First-principles data

When tetragonal ScNiAu$_2$ [I$\bar{4}$m2] is calculated with r2SCAN, the reflectance (450 nm) is 51 %, the reflectance (550 nm) is 56 %, the reflectance (633 nm) is 57 % and the reflectance (650 nm) is 57 %.

We ran r2SCAN on Nb2V3Ga [P63/mmc] and found that its interband ε2 (3 eV) is 19 and its interband ε2 (5 eV) is 12.

When Li2In2Te3Se [C2] is calculated with r2SCAN+rVV10, the elastic constant (C46) is 1.0 GPa.

When tetragonal ScZr$_2$AlC [P4/mmm] is calculated with r2SCAN, the permittivity at 633 nm (ε1) is 18 and the permittivity at 633 nm (ε2) is 19.

We ran r2SCAN on Ba2PdSn6 [P-3m1] and found that its states at the Fermi level is 0.36 per eV per atom.

We ran HSE06 on monoclinic BaYAgTe$_2$Se [C2/m] and found that its theoretical least direct gap is 1.57 eV, its theoretical band gap with spin-orbit coupling is 1.17 eV and its theoretical least direct gap with spin-orbit coupling is 1.42 eV.

When orthorhombic Pd$_3$Au$_2$Ga [Cmmm] is calculated with r2SCAN, the reflectance (450 nm) is 54 %, the reflectance (550 nm) is 59 %, the reflectance (633 nm) is 60 % and the reflectance (650 nm) is 61 %.

We ran HSE06 on monoclinic CsCrP$_2$O$_7$ [P2$_1$/c] and found that its theoretical least direct gap is 4.92 eV.

When rhombohedral Ba$_3$Mg$_7$Al$_2$ [R$\bar{3}$m] is calculated with r2SCAN, the volume is 30.0 Å³/atom.

We ran r2SCAN on MgPtGa2 [Cmcm] and found that its interband ε2 (0.5 eV) is 65, its interband ε2 (0.75 eV) is 34, its interband ε2 (1 eV) is 26, its interband ε2 (1.25 eV) is 26, its interband ε2 (1.5 eV) is 23 and its interband ε2 (2 eV) is 13.

We ran r2SCAN on triclinic Cu$_3$ZnGe [P$\bar{1}$] and found that its mean Bader basin volume (Cu) is 12.5 Å³, its mean Bader basin volume (Zn) is 12.4 Å³ and its mean Bader basin volume (Ge) is 16.9 Å³.

When tetragonal Ag$_2$MnSnTe$_4$ [I$\bar{4}$2m] is calculated with r2SCAN+rVV10, the bulk modulus is 44 GPa.